(110) Ti4CoZn3 surface (P4/mmm, #123), 6.4 Å thin film
functional: hybrid DFT (HSE06)
calculated VBM–CBM gap: 0.00 eV

Y2PtSi (P21/m), (001) surface, 14.6 Å film
functional: HSEsol+SOC
calculated VBM–CBM gap: 0.00 eV

(11-20) YPd2Si surface (P6_3/mmc, #194), 10.6 Å thin film
functional: hybrid DFT (HSE06)
calculated VBM–CBM gap: 0.00 eV

Ba4Ca5Se3Te6 (C2, #5)
functional: DFT (r2SCAN)
calculated VBM–CBM gap: 1.97 eV